Simulation summary

compound	symmetry	functional	formation energy [eV/atom]
YCrNi4	F-43m, No. 216	DFT (r2SCAN)	-0.20